Calculated properties

formula, space group, theory, result
ZrIrCuSn, "F-43m, No. 216", DFT-r2SCAN, hull distance 97 meV/atom; cohesive energy E_c 5.52 eV per atom; crystallographic density D_x 11.43 g cm⁻³; formation energy with SOC -0.519 eV per atom
Pd₂Pt₅Si₃, "Cmc2₁, No. 36", DFT-r2SCAN, average atomic basin volume of palladium from Bader analysis 15.4 Å³; average atomic basin volume of platinum from Bader analysis 18.5 Å³; average atomic basin volume of silicon from Bader analysis 8.2 Å³
Au₁₀Ga₂Bi, "P-1, No. 2", DFT-r2SCAN, average atomic basin volume of gold from Bader analysis 20.0 Å³; average atomic basin volume of gallium from Bader analysis 12.5 Å³; average atomic basin volume of bismuth from Bader analysis 24.5 Å³
LiWPt₆, "P4/mmm, No. 123", DFT-r2SCAN, average atomic basin volume of lithium from Bader analysis 3.0 Å³; average atomic basin volume of tungsten from Bader analysis 12.2 Å³; average atomic basin volume of platinum from Bader analysis 17.2 Å³
Rb₂SiBrCl₅, "I4mm, No. 107", r2SCAN+rVV10, mean atomic volume 27 Å^3/atom
ScZrFeCo, "P4mm, No. 99", DFT-r2SCAN, formation enthalpy -0.1 eV per atom
Zr2NiAs, P21/m, DFT-r2SCAN, shortest Ni–As distance 2.41 Å; shortest Zr–Ni distance 2.67 Å
Nb₆Si₅, "Ibam, No. 72", DFT-r2SCAN, bulk modulus B_0 197 GPa
NdBr3, Cmcm, r2SCAN+rVV10, avg. Bader charge (Nd) 2.03 e; avg. Bader charge (Br) -0.68 e
MgMoTeO6, P21212, r2SCAN+rVV10, magnitude of the Mo quadrupole coupling constant 5.05 MHz; highest NQR transition frequency for Mo 1.43 MHz; electric field gradient V_zz at Te -52.3 ×10²¹ V/m²; asymmetry parameter of the electric field gradient at Te 0.66
Ta₅Ru₆Al, "Immm, No. 71", DFT-r2SCAN, shortest Ru–Al distance 2.63 Å; shortest Ta–Ru distance 2.65 Å
alpha′-NaV₂O₅, -, r2SCAN+U, mean combined spin moment of each V atom and the polarization it induces 0.50 μB